Computed values

Cr1 Fe2 Pt1 Zr8 (C222) | DFT (r2SCAN) (remark: doubtful: it includes the strain energy of another functional's geometry) | energy of mixing from Zr8Fe3Pt and Zr8Cr3Pt in the C222 structure: -5.560 meV/atom